rev-vdW-DF2 predicts that a sheet of MoSSe (P-3m1) (2 layers) has a VBM depth below vacuum of 6.00 eV.

HSEsol gives the (11-20) ZnMgSSe surface (P3m1) (film thickness 4.1 Å) a VBM depth below vacuum of 7.06 eV.

PBEsol gives the (11-20) surface of ferroelectric LiNbO3 (R3c) (10.3 Å film) a VBM depth below vacuum of 6.99 eV.

PBE+D3 gives the (110) Cd2SSe surface (P4/mmm) (film thickness 11.0 Å) a VBM depth below vacuum of 5.17 eV.

HSE06 gives a (110) film of InSb (ca. 14 Å thick) a VBM depth below vacuum of 4.88 eV.

PBEsol gives Ge substituting for B in a sheet of BN (1 in 16) (remark: doubtful) a VBM depth below vacuum of 5.12 eV.

PBEsol gives the (111) surface of Mg3P2 (Pn-3m) (6.9 Å film) a VBM depth below vacuum of 4.27 eV.

PBEsol predicts that the (11-20) AlGaHgO4 surface (R3m) (film thickness 7.8 Å) has a VBM depth below vacuum of 6.74 eV.

PBE0@PBE predicts that the (110) surface of Zn3SO2 (Cmc21) (15.5 Å film) has a VBM depth below vacuum of 7.92 eV.

vdW-DF-cx predicts that a sheet of CdPbTe2 (R3m) (3-layer stack) (remark: doubtful) has a VBM depth below vacuum of 5.41 eV.

HSE06@PBE predicts that a sheet of MgSn5O6 (Pm) (1 layer) (remark: doubtful) has a VBM depth below vacuum of 5.65 eV.

PBEsol predicts that the (11-20) AlInPSb surface (R3m) (film thickness 10.5 Å) has a VBM depth below vacuum of 4.74 eV.